First-principles data

Task: estimate the DFT-r2SCAN result for a sheet of YCl3.
Answer: average distance from each atom to its closest neighbor 2.647 Å, vertical height h between the lowest and highest atoms 2.970 Å, length of lattice vector a 6.901 Å and mean Y-site bond distance (CN = 6) 2.647 Å

Task: estimate the DFT-r2SCAN result for LaLuAl<sub>2</sub>O<sub>6</sub> in I-42m ((001) biaxial strain, ε = +2%).
Answer: volume 10.7 Å3/atom

Task: estimate the SCAN result for K2TiMoO6 in P4/mmm (at a pressure of 15 GPa).
Answer: near-Fermi-level density of states (DOS, window half-width ≈ 0.2 eV) 0.088 states/eV per atom

Task: estimate the DFT-PBE result for Cu2InGaO4 in Pmma (+1.5% uniaxial strain along [001]).
Answer: maximum first-shell Cu–neighbour separation r<sub>max</sub> 1.865 Å and strain averaged over the two transverse directions -0.377 %

Task: estimate the DFT-PBE result for Ti<sub>2</sub>Nb<sub>3</sub>N<sub>5</sub> in R-3m (under 20 GPa pressure).
Answer: volume 9.7 Å3/atom

Task: estimate the GLLB-SC result for CdGe2I6 in P-3m1 (+3% biaxial strain in the (0001) plane, other dimensions held) (remark: doubtful).
Answer: hole conductivity effective mass (directional harmonic mean) 0.949 m₀

Q: What does DFT-PBE give for W<sub>2</sub>Ta<sub>2</sub>SSe<sub>7</sub> in P3m1?
A: The near-Fermi-level density of states (DOS, window half-width ≈ 0.4 eV) is 0.354 states/eV per atom.

Task: estimate the DFT-r2SCAN result for Nb in Fm-3m.
Answer: near-Fermi-level density of states (DOS, window half-width ≈ 0.2 eV) 1.339 states/eV per atom and ⟨v<sub>F</sub>⟩ 5.357 10⁵ m/s